Calculated properties

Al1 Ga4 In3 Sr2 (P-4m2) | DFT-r2SCAN | plasma frequency: 4.00 eV | rms Fermi velocity: 8.63 ×10⁵ m/s | resistivity times mean free path: 28.5 ×10⁻¹⁶ Ω m² | lowest plasma frequency: 2.03 eV | highest plasma frequency: 4.68 eV | resistivity times mean free path along best axis: 21.3 ×10⁻¹⁶ Ω m²